First-principles data

Calculations on InAlN2 (space group P3m1) (+0.5% biaxial strain in the (0001) plane) with r2SCAN+D3(BJ) yield a harmonic average of the effective mass of holes over crystal directions of 0.495 m_0, a strain energy per atom of 0.663 meV/atom and a mean in-plane normal stress in the tension-positive convention of 1.649 GPa.

With rSCAN, we obtain for CdZnIn4O8 (space group F-43m) (remark: doubtful) a harmonic average of the effective mass of holes over crystal directions of 3.581 m_0.

Calculations on Ta₂O₅ (space group Pbam) with r2SCAN yield a harmonic average of the effective mass of holes over crystal directions of 4.913 m_0.

With PBE, we obtain for La2YAlO6 (space group P3m1) (remark: doubtful) a harmonic average of the effective mass of holes over crystal directions of 4.956 m_0.

Calculations on SiGe₅N₈ (space group Pm) (sheared by +1.5% between the [010] and [001] axes) with PBEsol (remark: doubtful) yield a harmonic average of the effective mass of holes over crystal directions of 5.905 m_0.

Calculations on BiSbI6 (space group R3) with vdW-DF-cx (remark: doubtful) yield a harmonic average of the effective mass of holes over crystal directions of 1.521 m_0.

Calculations on YCl₃ (space group P6₃/m) with vdW-DF-C09 (remark: doubtful) yield a harmonic average of the effective mass of holes over crystal directions of 1.224 m_0.

Calculations on zinc-blende GaAs (space group F-43m) (at 3 GPa) with PBEsol yield a harmonic average of the effective mass of holes over crystal directions of 0.092 m_0. As measured, GaAs (F-43m) at ambient pressure has a hole mass of 0.5 m_e (298 K).

Calculations on AlGa₄In₂As₇ (space group Imm2) with PBEsol (remark: doubtful: the gap is so narrow that the bands may be inverted) yield a harmonic average of the effective mass of holes over crystal directions of 0.051 m_0.

With PBE+D3(BJ), we obtain for Ga₆In₂Se₅S₃ (space group P3m1) a harmonic average of the effective mass of holes over crystal directions of 0.264 m_0.

With LAK, we obtain for Zn₂CdMg₃O₆ (space group Cm) ((001) in-plane biaxial strain of +2%) (remark: doubtful) a harmonic average of the effective mass of holes over crystal directions of 1.113 m_0.

With mBJ, we obtain for HfNiO₃ (space group R3c) (constrained to the NiTiO₃ lattice) (remark: doubtful) a harmonic average of the effective mass of holes over crystal directions of 5.982 m_0.

Calculations on SnGe₃O₈ (space group Cmmm) (-4.5% axial strain in the [001] direction) with PBEsol+D3 yield a harmonic average of the effective mass of holes over crystal directions of 1.423 m_0.

Calculations on KScTi2O6 (space group I-42m) (at 3 GPa) with PBEsol yield a harmonic average of the effective mass of holes over crystal directions of 1.051 m_0.

Calculations on Zn₆SeSTe₄ (space group P3) with r2SCAN yield a harmonic average of the effective mass of holes over crystal directions of 0.289 m_0.

With PBE, we obtain for ScTaO4 (space group P-4m2) a harmonic average of the effective mass of holes over crystal directions of 1.308 m_0.

Calculations on Ti2N2O (space group Cmc21) (+2% uniaxial strain along [100]) with PBE (remark: doubtful) yield a harmonic average of the effective mass of holes over crystal directions of 1.887 m_0.

With LDA, we obtain for GeZnSSe (space group P-6m2) a harmonic average of the effective mass of holes over crystal directions of 0.642 m_0.

With rSCAN, we obtain for a sheet of InGaS2 (on the lattice of InGaSe2) (remark: doubtful) a harmonic average of the effective mass of holes over crystal directions of 2.538 m_0.

With WC, we obtain for matlockite-type SrFI a harmonic average of the effective mass of holes over crystal directions of 0.840 m_0.

With PBEsol, we obtain for SiO₂ (space group I-4m2) ((100) in-plane biaxial strain of -0.75%) (remark: doubtful) a harmonic average of the effective mass of holes over crystal directions of 1.971 m_0.

With PBE, we obtain for ZnGaInO₄ (space group R3m) a harmonic average of the effective mass of holes over crystal directions of 1.109 m_0.

With PBE, we obtain for ZnHgCd₂S₄ (space group P3m1) ((0001) in-plane biaxial strain of +1.6%) a harmonic average of the effective mass of holes over crystal directions of 0.265 m_0, a strain energy per atom of 3.302 meV/atom and a mean in-plane normal stress in the tension-positive convention of 1.423 GPa.

Calculations on InAlLi₂Te₄ (space group I-4) with PBEsol yield a harmonic average of the effective mass of holes over crystal directions of 0.429 m_0.